Computed values

Au4 In4 Se7 Te1 (Pm); HSE06; mixing enthalpy with respect to I-42m AuInTe2 and I-42m AuInSe2: 2.698 meV/atom